{"formula": "VW₃Ir₄", "sg": "Imm2, no. 44", "xc": "DFT (PBEsol)", "formation energy [eV per atom]": -0.25}
{"formula": "La₃Pd₃Ge", "sg": "Imm2, no. 44", "case": "(010) facet, film 6.5 angstroms in thickness", "xc": "r2SCAN meta-GGA", "work function [eV]": 3.14}
{"formula": "ReSSe", "sg": "I-4m2", "case": "neutral H interstitial, 24-atom cell", "xc": "HSEsol", "remark": "doubtful", "net spin moment of the cell [μB]": 0.000, "largest spin moment on one atom [μB]": 0.000}
{"formula": "Ca₃YZr₂N₆", "sg": "C2/m, no. 12", "case": "(010) facet, film 15.1 angstroms in thickness", "xc": "DFT-LDA", "remark": "doubtful: it includes the strain energy of another functional's geometry", "surface energy [J/m²]": 2.29}
{"formula": "La₄Ag₂O", "sg": "I4/mmm, no. 139", "case": "(100) facet, film 12.4 angstroms in thickness", "xc": "r2SCAN meta-GGA", "surface energy [J/m²]": 0.88}
{"formula": "orthorhombic perovskite yttrium scandate", "xc": "r2SCANh", "calculated widest gap near the Fermi level [eV]": 6.039, "calculated gap between filled and empty levels [eV]": 6.039, "experimental value": "YScO3 (phase not stated): band gap 5.8 eV (film, co-sputtered on Ge)"}
{"formula": "TiW₂Mn", "sg": "F4̄3m, no. 216", "case": "(110) facet, film 8.6 angstroms in thickness", "xc": "rMS-RPBEl", "work function [eV]": 4.59}
{"formula": "RbKSc2S4", "sg": "P-6m2", "case": "neutral S vacancy (site 1 of 2), 32-atom cell", "xc": "DFT (PBEsol)", "remark": "doubtful", "net spin moment of the cell [μB]": 0.444, "largest spin moment on one atom [μB]": 0.032}
{"formula": "SrLu₂O₄ (strontium lutetium oxide)", "sg": "Cmcm, no. 63", "case": "In-for-Sr substitution, site fraction 1/4", "xc": "DFT (PBEsol)", "net spin moment of the cell [μB]": 0.944, "largest spin moment on one atom [μB]": 0.177}
{"formula": "HfZr₃Nb", "case": "(010) slab, ~14 Å thick, indexed on the ordered crystal's axes", "xc": "DFT (PBEsol)", "lattice constant a [Å]": 3.070, "lattice constant b [Å]": 9.822, "mean distance to the nearest neighbour [Å]": 2.837, "height between the outermost atoms [Å]": 13.31}
{"formula": "ZnBF₅", "sg": "C2/c, no. 15", "case": "Au-for-Zn substitution, site fraction 1/4", "xc": "r2SCAN meta-GGA", "net spin moment of the cell [μB]": 1, "largest spin moment on one atom [μB]": 0.579}
{"formula": "TaW₄Mo", "sg": "P2₁/m, no. 11", "xc": "optB88-vdW", "remark": "doubtful: it includes the strain energy of another functional's geometry", "formation energy [eV per atom]": -0.08}
{"formula": "CrSnO₂", "sg": "R3̄m, no. 166", "case": "F-for-O substitution, site fraction 1/14", "xc": "HISS", "spin polarisation near the Fermi level [%]": 1.17, "net spin moment of the cell [μB]": 20.77, "largest spin moment on one atom [μB]": 2.664}
{"formula": "Ti₃Nb", "sg": "Amm2, no. 38", "case": "(010) facet, film 6.3 angstroms in thickness", "xc": "r2SCAN meta-GGA", "density of states within about 0.2 eV of the Fermi level [states/eV per atom]": 1.655}
{"formula": "Ti₂SiAs₃", "sg": "P4̄m2, no. 115", "case": "neutral Si vacancy defect, pure-element reservoirs, 24-atom supercell", "xc": "SevenNet-l3i5 (machine-learned potential)", "formation energy [eV]": 0.02}
{"formula": "VW₂GeSi₅", "sg": "Fmm2, no. 42", "case": "(100) facet, film 9.0 angstroms in thickness", "xc": "HSE06 hybrid DFT", "work function [eV]": 4.24}